First-principles data

Q: What does r2SCAN+rVV10 give for monoclinic Ti2CO2 (space group P2_1/m)?
A: The magnetic moment is 0.00 μB/atom.

Task: estimate the r2SCAN+rVV10 result for Sr2SnC3 (space group C2/m).
Answer: density 4.02 g/cm3, formation energy with respect to competing phases -11 meV per atom, cohesive energy per atom 5.48 eV atom⁻¹ and density of states at the Fermi level 0.15 per eV per atom

Q: What does r²SCAN give for orthorhombic YPdGe (space group Imm2)?
A: The density is 7.60 g/cm3, the formation energy with respect to competing phases is 23 meV per atom, the cohesive energy per atom is 5.06 eV atom⁻¹ and the density of states at the Fermi level is 0.59 per eV per atom.

Q: What does r2SCAN+rVV10 give for tetragonal KBa4Bi3O (space group I4/mcm)?
A: The bulk modulus B0 is 27 GPa.

Task: estimate the r²SCAN result for monoclinic Sr2Ga2SiO7 (space group P2_1).
Answer: atomic volume 14.1 Å3/atom

Task: estimate the r2SCAN+rVV10 result for orthorhombic Ti2VSiP5 (space group P2_12_12_1).
Answer: atomic volume 13.7 Å3/atom

Task: estimate the HSE result for MgB2O4 (space group C222).
Answer: theoretical minimum direct band gap 7.97 eV

Task: estimate the r2SCAN+rVV10 result for ZrV2S5 (space group P-1).
Answer: maximum atomic magnetic moment μ_max 1.66 Bohr magnetons and volume magnetization μ0M 0.00 T